Calculations on rhombohedral HgSr₂O₃ [R-3m] with HSE yield a theoretical minimum direct energy gap of 3.833 eV.
Calculations on rhombohedral HgLi₄Sb₂ [R-3m] with r²SCAN yield a harmonic mean of the directional hole effective masses of 0.457 mₑ.
With GGA-PBEsol, we obtain for tetragonal InMn₂AgTe₄ [I-42m] (-1.5% biaxial strain in the (001) plane) a volume per atom of 30.5 A^3/atom.
Calculations on Sc4PtIr3 [I4/mmm] with PET-OMat-S (machine-learned potential) yield an elastic tensor component C44 of 75.77 GPa, an isotropic Poisson ratio (VRH) of 0.338, a polycrystalline longitudinal elastic wave velocity v_l of 4.442 km/s, a v_t (polycrystal) of 2.196 km/s and a Debye temperature from elastic constants of 284.6 K.
Calculations on half-Heusler PtScSb (-3% biaxial strain in the (110) plane, other dimensions held) with r²SCAN yield a theoretical bandgap energy of 0.69 eV.
With DD-r²SCANH, we obtain for trigonal In₃Na₃SeS₅ [P31m] (at 1.5 GPa) a theoretical bandgap energy of 3.48 eV.
With GGA-PBEsol, we obtain for tetragonal ordered Hg₀.₈Zn₀.₂S [I-4m2] (+0.5% uniaxial strain along [100]) a strain energy E_s of 0.095 meV/atom and a stress along the uniaxial loading direction (positive for tension) of 0.253 GPa.
With SevenNet-0 (machine-learned potential), we obtain for LaCoSi2 [Cmcm] a volume per atom of 17.8 A^3/atom.
Calculations on MgHgZn2Te4 [P3m1] with GGA-PBEsol yield an elastic tensor component C13 of 27.55 GPa, an elastic tensor component C33 of 82.02 GPa, an elastic tensor component C44 of 13.41 GPa, an isotropic Poisson ratio (VRH) of 0.331, a polycrystalline longitudinal elastic wave velocity v_l of 3.343 km/s and a v_t (polycrystal) of 1.680 km/s.
Calculations on tetragonal AgCu₂Y₃ [P4/mmm] (on the lattice of Y3Au2Ag) with r²SCAN yield a N(E) within ~0.2 eV of E_F of 0.588 states/eV per atom, a Drude ħω_p (rms average over x, y and z) of 4.694 eV, a basal-plane Drude plasma energy ħω_p of 4.826 eV, a Drude plasma frequency for light polarized along c of 4.421 eV, a mean ρ_0 × λ over crystal directions of 13.17 10⁻¹⁶ Ω m² and an in-plane ρλ product of 12.19 10⁻¹⁶ Ω m².
With HSE, we obtain for trigonal BeSrSbH [P3m1] (+3% uniaxial strain along [0001]) a lattice constant a of 4.205 Å, a c-axis length of 5.066 Å, a ρ_calc of 4.696 g cm⁻³, a mean distance to the closest neighbouring atom of 1.983 Å, a minimum first-shell coordination distance d_min of Sr of 2.485 Å and a maximum first-shell Sr–neighbour separation r_max of 2.485 Å.
Calculations on Ti4CuC2Sb [P-6m2] with r²SCAN yield a formation energy of -0.63 eV atom⁻¹.
With HSE, we obtain for orthorhombic ordered Ga₀.₁₂₅Al₀.₈₇₅N [Cmmm] (+2% biaxial strain in the (001) plane) a theoretical minimum direct energy gap of 4.778 eV.
Calculations on cubic PbZr₃Ba₄O₁₂ [Im-3m] with SevenNet-l3i5 (machine-learned potential) (remark: without LO-TO splitting) yield a highest-frequency Γ mode without LO–TO splitting of 735 cm⁻¹.
Calculations on InGa3As4 [Pmm2] (-1% biaxial strain in the (010) plane) with HSE yield a lowest zone-center optical phonon frequency (negative if imaginary) of 59.46 cm⁻¹.
With SOGGA, we obtain for tetragonal Zn₄HfSc [P4/mmm] a N(E) within ~0.2 eV of E_F of 0.662 states/eV per atom.